Simulation summary

According to HSE06 on r²SCAN geometries, an H atom (of a hydroxyl; nearest O at 0.975 and 2.32 Å; its O has Zn at 2.08 Å (which has 4 O), In at 2.20 Å (5 O), In at 2.21 Å (6 O)) at interstitial H (charge -1; as a hydroxyl; nearest metals In at 2.5 Å, Zn at 2.5 Å, In at 2.8 Å, Ga at 2.9 Å and In at 3.0 Å) in underdense amorphous InGaZnO₄ of density 4.75 g/cm³ (remark: such values missed their lab check, which had only other elements; a learned potential made the glass; metals trap two of the electrons, and in HSE06 such forms are almost never as stable as charge +1) has a quadrupole coupling C_Q of ²H of 0.271 MHz and a field-gradient asymmetry η of 0.03.